DFT results

bare GaN(10-10) surface, C atom (in C8H13Pt; bonded to 3 H and C) of reacted Pt(MeCp)Me3 (split into C8H13Pt (on Ga and N) and CH3 (on Ga)), adsorption density 1.01 nm⁻²; HSE06 ΔSCF on r2SCAN+rVV10 geometries (remark: not checked against measurements; other products may be lower); core-level C 1s binding-energy shift (relative to C bonded to 3 H and C in gaseous Pt(MeCp)Me3) -0.57 eV
hydroxyl-covered monoclinic HfO2(001) with a bridging OH density of 7.6 × 10¹⁴ cm⁻², C atom (in C11H24HfN3; bonded to 3 H and N; C-N 1.46 Å; one of 4 alike) of reacted HfCp(NMe2)3 (turned into C11H24HfN3 (with H from the slab, on Hf and O)), adsorption density 0.95 nm⁻²; HSE06 ΔSCF on r2SCAN+rVV10 geometries (remark: not checked against measurements; other products may be lower); core-level C 1s binding-energy shift (relative to C bonded to 3 H and N in gaseous HfCp(NMe2)3) 0.30 eV
4H-silicon carbide (space group P63mc), Va_C-Ti_Si, 4H polytype, charge -2, on the C site with 4 Si at 1.88 to 1.90 Å and the Si site with 4 C at 1.88 to 1.89 Å, atom: C with 3 Si at 1.85 to 1.86 Å and 1 Ti at 2.19 Å, 2.2 Å from the defect; HSE06 ΔSCF on r2SCAN geometries (remark: such values missed their lab check); core-level C 1s binding-energy shift (relative to the same site in the perfect crystal) -1.40 eV; core-level C 1s binding-energy shift (relative to the mean over C's sites in the perfect crystal) -1.38 eV
wurtzite (B4) ZnO with a bare (10-10) surface, C atom (in C5H7O2; bonded to 3 H and C; one of 2 alike) of reacted acetylacetone (enol) (split into C5H7O2 (on Zn) and H (on O)), adsorption density 0.75 nm⁻²; PBEsol ΔSCF on r2SCAN+rVV10 geometries (remark: not checked against measurements; other products may be lower); core-level C 1s binding-energy shift (relative to C bonded to 3 H and C in gaseous Hacac, a mean over 2 such atoms) -0.86 eV
hydroxylated α-cristobalite SiO2(101) (single silanols, 4.9 OH/nm²), C atom (in C4H10BO2; bonded to 2 H, O and C; one of 2 alike) of the adsorbed product of the step O-H* + B(OEt)3 → O-B(OEt)2* + EtOH, adsorption density 0.61 nm⁻²; HSE06 ΔSCF on r2SCAN+rVV10 geometries (remark: not checked against measurements; the product may have lower forms); core-level C 1s binding-energy shift (relative to C bonded to 2 H, O and C in gaseous B(OEt)3) -0.08 eV
clean β-Si3N4(0001) slab, C atom (in C5MoO5; bonded to O and Mo; one of 3 alike) of reacted Mo(CO)6 (split into C5MoO5 (on N and Si) and CO (on N and Si)), adsorption density 0.67 nm⁻²; PBEsol ΔSCF on r2SCAN+rVV10 geometries (remark: not checked against measurements; the surface is metastable, as it has a lower form; other products may be lower); core-level C 1s binding-energy shift (relative to C bonded to O and Mo in gaseous hexacarbonylmolybdenum) -1.38 eV
clean Si(100)-p(2×2) with buckled dimers, C atom (bonded to 3 F and C; one of 2 alike) of intact adsorbed hexafluoroacetylacetone (enol), adsorption density 0.85 nm⁻²; PBEsol ΔSCF on r2SCAN+rVV10 geometries (remark: not checked against measurements; less sure, as electrons probably drifted into a level that the hole pulls down); core-level C 1s binding-energy shift (relative to C bonded to 3 F and C in gaseous Hhfac, a mean over 2 such atoms) -1.76 eV
bare Mo(110), C atom (bonded to H and 2 C, and to Mo of the surface; C-C 1.43 to 1.46 Å, C-surface Mo 2.25 Å; one of 2 alike) of intact adsorbed benzotriazole, coverage 0.89 per nm²; RPBE ΔSCF on r2SCAN+rVV10 geometries (remark: not checked against measurements); core-level C 1s binding-energy shift (relative to C bonded to H and 2 C in gaseous benzotriazole, a mean over 2 such atoms, after adding the adsorbate-free surface's work function) -1.91 eV